Simulation summary

At the r2SCAN molecular dynamics level, the recoil ejection of AlF2 from the surface of reconstructed F-terminated amorphous Al2O3 (one trajectory at a recoil energy of 22.45 eV, collective outward-normal kick to AlF2 including bridging ligands, 4 Al-O and 2 F-Al surface bonds, Al 2.99 Å below the highest atom, 1.11 nm² cell, 0 K) (remark: a learned potential made the glass) shows an AlF2 center-of-mass kinetic energy along the surface normal at 57.02 fs of 7.24 eV, an AlF2 center-of-mass kinetic energy along the surface normal at 69.46 fs of 5.68 eV, an AlF2 center-of-mass kinetic energy along the surface normal at 80.54 fs of 4.76 eV, an AlF2 center-of-mass kinetic energy along the surface normal at 95.97 fs of 4.04 eV, an AlF2 center-of-mass kinetic energy along the surface normal at 110.27 fs of 3.74 eV and an AlF2 center-of-mass kinetic energy along the surface normal at 124.94 fs of 3.58 eV.